Computed values

Within DFT-r2SCAN, ScNiF₆ [P1̄] (using the ScPtF₆ cell parameters) is found to have a mean NN distance of 1.922 angstrom and an average of the 6 shortest interatomic distances from the Ni site of 1.911 angstrom.